DFT results

Within PBEsol, BaMgCu (100) (space group P4/nmm) (8.7 Å film) is found to have a density of states N(E) averaged over approximately E_F ± 0.2 eV of 0.770 states/eV per atom.
The (110) surface of CuSnSb2 (space group I-42d) (10.9 Å film) was studied in HLE17, where its E_vac − E_F equals 5.55 eV.
The (001) surface of UMoC2 (space group Pnma) (16.5 Å film) was studied in r2SCAN+SOC, where its E_vac − E_F equals 4.81 eV.
A sheet of B2S2O9 (space group C2) (2 layers) was studied in r2SCAN+D4, where its calculated band gap E_g equals 7.92 eV.
Within HSE06, Si substituting for O in rock-salt BaO (space group Fm-3m) (3.7% Si) is found to have a M_tot per cell of 2 μ_B and a maximum spin magnetic moment on a single atom of 0.463 μ_B.
yttrium fluoroselenide (space group P63/mmc) was studied in r2SCAN, where its unit-cell edge length a equals 3.978 Å and its c-axis length equals 8.009 Å.
The (11-20) surface of Au3Ag2In4 (space group P3m1) (6.7 Å film) was studied in HSE06 (remark: doubtful), where its density of states N(E) averaged over approximately E_F ± 0.2 eV equals 0.389 states/eV per atom.
A two-dimensional crystal of CaSb2F12 (space group P-1) (1 layer) was studied in MS1, where its ionization potential equals 11.14 eV.
Within SevenNet-l3i5+D3(BJ) (machine-learned potential), the (0001) surface of CaHfO3 (space group R-3) (10.1 Å film) is found to have a γ_surf of 1.06 J m⁻².
CrAl (101) (space group P4/nmm) (10.6 Å film) was studied in LDA, where its density of states N(E) averaged over approximately E_F ± 0.2 eV equals 0.710 states/eV per atom.
The (11-20) surface of BaLa2Co (space group P-3m1) (10.1 Å film) was studied in PBEsol, where its E_vac − E_F equals 2.70 eV.
CdSn2I6 (space group C2/m) was studied in PBEsol+D3, where its calculated band gap E_g equals 1.58 eV.
Ba2CoB2O6 (100) (space group C2/m) (12.5 Å film) was studied in PBEsol (remark: not the ground state), where its E_vac − E_CBM equals 2.68 eV.
ScCoH3 (100) (space group Cmcm) (3.4 Å film) was studied in PBEsol, where its γ_surf equals 1.56 J m⁻².
Within r2SCAN, SrTe2 (space group C2/c) is found to have a unit-cell edge length a of 10.69 Å, a unit-cell edge length b of 5.106 Å, a c-axis length of 9.468 Å, a crystal density of 5.126 g/cm3, a mean nearest-neighbour distance of 3.038 Å and an average Te nearest-neighbor distance of 2.852 Å.
Within MACE-MPA-0 (machine-learned potential), chalcopyrite ZnSiP2 (space group I-42d) is found to have a Voigt–Reuss–Hill shear modulus of 43.56 GPa, an E_Hill of 112.9 GPa, an elastic stiffness constant C11 of 135.1 GPa, an elastic stiffness constant C12 of 71.20 GPa, an elastic stiffness constant C13 of 73.37 GPa and an elastic stiffness constant C33 of 122.2 GPa.
A sheet of Ac2SiBr2 (space group P-3m1) (3 layers) was studied in r2SCAN+D3(BJ)-ATM, where its cleavage energy equals 0.17 J m⁻².
Within HSE06, a neutral indium-on-tin antisite (In(Sn)) in AgInSn (space group P2/m) (24-atom cell) is found to have a density of states N(E) averaged over approximately E_F ± 0.4 eV of 0.312 states/eV per atom.
Cd2Hg2SeTe3 (space group P-4m2) was studied in PBEsol+D3(BJ), where its calculated energy separation between the highest filled and lowest empty states equals 0.000 eV.
Within HSE06, the (11-20) surface of La2ZnPtO6 (space group R-3) (11.4 Å film) is found to have a γ_surf of 1.24 J m⁻².
Within rMS-RPBEl, CsNaPH (space group P3m1) (remark: doubtful: it includes the strain energy of another functional's geometry) is found to have an enthalpy of formation of -0.32 eV per atom.
Cd2ZnSSe2 (110) (space group Cmc21) (12.4 Å film) was studied in r2SCAN, where its ionization potential equals 5.75 eV.
Within optB86b-vdW, a sheet of TaSnPtS6 (space group Cm) (2 layers) is found to have a calculated band gap E_g of 0.00 eV.
Within PBEsol, a neutral Mg vacancy (13-fold site) in Mg4Ag2Cu (space group R-3m) (28-atom cell) is found to have a density of states N(E) averaged over approximately E_F ± 0.4 eV of 0.337 states/eV per atom.
Within r2SCAN, Ti3VC3 (space group Cmcm) is found to have an enthalpy of formation of -0.87 eV per atom.
A neutral cadmium vacancy defect (v(Cd)) in Cd2HgZnTe4 (space group Pmm2) (32-atom cell) was studied in r2SCAN, where its average nearest-neighbor outward relaxation at the defect site equals -0.252 Å and its maximum atomic displacement in the host lattice equals 0.297 Å.
Oxygen replacing carbon (O(C)) in Zr3AlC2 MAX phase (1 in 12) was studied in HSE06, where its density of states N(E) averaged over approximately E_F ± 0.4 eV equals 0.229 states/eV per atom.
Nb4VIr5 (110) (space group P4/mmm) (6.0 Å film) was studied in r2SCAN+SOC, where its density of states N(E) averaged over approximately E_F ± 0.2 eV equals 0.968 states/eV per atom.
Within PBEsol+DMFT, Ti3S (space group Cmcm) is found to have a calculated band gap E_g of 0.00 eV. In the lab, Ti3S (phase not stated) shows a band gap of 0 eV (metallic, no gap).
KHg2AlS4 (space group I222) was studied in LDA, where its calculated direct gap E_g,dir equals 1.805 eV.
Within r2SCAN+D3(BJ), iodine replacing sulfur (I(S)) in ZrSn2S6 (space group P-31m) (1 in 18) is found to have a substitutional energy of 0.09 eV.
Al5Ga3P4As4 (space group Cm) was studied in HSEsol, where its electron effective mass m* equals 0.25 m_e.